First-principles data

DFT (PBEsol) predicts that rhombohedral InAlO3 in R32 has a mean atomic volume of 10.6 Å³ per atom.